[PBE0-D3(BJ)] gas-phase reaction Se(NEt2)2 → SeH(NEt2) + EtN=CHMe: imaginary frequency of the transition state (absolute value) = 376 cm⁻¹, breaking C-H bond length in the transition state = 1.304 Å, breaking Se-N bond length in the transition state = 2.462 Å, Se-H distance of the forming bond at the TS = 1.789 Å
[PBE0-D3(BJ)] gas-phase reaction Te(NMe2)2 → TeH(NMe2) + MeN=CH2: imaginary frequency of the transition state (absolute value) = 646 cm⁻¹, breaking C-H bond length in the transition state = 1.354 Å, breaking Te-N bond length in the transition state = 2.629 Å, Te-H distance of the forming bond at the TS = 1.936 Å